Q: What does PET-OMat-S (machine-learned potential) give for ordered SrMnSn0.5Ge0.5 in Imma (remark: not the ground state; doubtful: the cell and its end members may not have kept one structure)?
A: The formation energy referenced to the P4/nmm phases of SrMnSn and SrMnGe is 26.53 meV/atom.